Computed values

formula	symmetry	system	method	relaxed interlayer distance between layers 1 and 2 from the top [Å]	relaxed interlayer distance between layers 2 and 3 from the top [Å]	relaxed interlayer distance between layers 3 and 4 from the top [Å]
OsSi	Pm3̄m	free-standing 1.87 nm thick (110) film, thickness of 9 atomic planes	DFT (r2SCAN)	2.067	2.077	2.079